Task: estimate the SCAN0 result for normal spinel Mg2SnO4 (space group Fd-3m).
Answer: computed E$_{g}$^dir 4.816 eV

Q: What does r2SCAN give for monoclinic La$_{2}$ScInO$_{6}$ (space group P2$_{1}$/c) (under 3 GPa pressure)?
A: The CBM effective mass is 0.65 m_e.

Q: What does r2SCAN+D3(BJ) give for rhombohedral Hf$_{3}$VS$_{8}$ (space group R$\bar{3}$m)?
A: The cell volume per atom is 21.8 A^3/atom.

Q: What does MS-PBEl give for InNi5 (space group P-62m)?
A: The DOS within ~0.2 eV of E$_{F}$ is 1.131 states/eV per atom, the DOS spin polarization near E$_{F}$ is -57.44 % and the largest on-site spin moment is 0.540 μB.

Task: estimate the LAK result for orthorhombic MoIr$_{2}$Co (space group Cmcm).
Answer: computed band-gap energy 0.00 eV

Task: estimate the HSE06+D3(BJ) result for monoclinic C$_{28}$H$_{16}$S$_{2}$ (space group P2$_{1}$/c) (under 4.5 GPa pressure) (remark: without LO-TO splitting).
Answer: top zone-centre optical mode 3345 1/cm

Task: estimate the LDA result for tetragonal Fe$_{5}$Ga$_{2}$Al (space group I4/mmm) (without spin polarization).
Answer: computed band-gap energy 0.00 eV

Q: What does PBEsol give for ScTi3Bi2P2 (space group P3m1) (remark: without LO-TO splitting)?
A: The top zone-centre optical mode is 419 1/cm.

Task: estimate the r2SCAN result for NpCuSbO (space group P4/nmm) (+5.4% shear strain between [110] and [001]).
Answer: DOS within ~0.2 eV of E$_{F}$ 0.742 states/eV per atom, DOS spin polarization near E$_{F}$ 73.71 % and largest on-site spin moment 3.465 μB

Q: What does r2SCAN give for trigonal Ni$_{4}$Cu$_{5}$Sn$_{3}$ (space group P3m1)?
A: The DOS within ~0.4 eV of E$_{F}$ is 0.450 states/eV per atom.

Task: estimate the SG4 result for Cs2AuBi (space group Cmcm).
Answer: cell volume per atom 42.4 A^3/atom

Q: What does HSE06+BSE give for AgSeO2F (space group P21/m)?
A: The lowest direct exciton binding energy is 1.211 eV, the lowest bright exciton energy is 3.405 eV and the refractive index at λ = 589 nm from the Bethe–Salpeter equation is 1.887.

Q: What does PBEsol give for orthorhombic CoFe$_{7}$B$_{4}$ (space group Amm2) (under 9 GPa pressure)?
A: The net spin moment is 0.94 Bohr magnetons per atom.

Q: What does OFR2 give for cubic Ba$_{2}$MgSeO$_{6}$ (space group Fm$\bar{3}$m)?
A: The E$_{onset}$ (α = 10 μm⁻¹) is 5.623 eV, the reflectance at 589 nm is 14.54 %, the optical constant n at 589 nm is 2.208, the imaginary refractive index (589 nm) is 0.209, the optical constant n at 193 nm is 2.432 and the imaginary refractive index (193 nm) is 0.426.

Q: What does WC give for BaCuTeO6 (space group P312)?
A: The computed band-gap energy is 0.00 eV.

Q: What does vdW-DF2 give for orthorhombic NiCu$_{5}$ (space group Cmmm)?
A: The DOS within ~0.2 eV of E$_{F}$ is 0.387 states/eV per atom.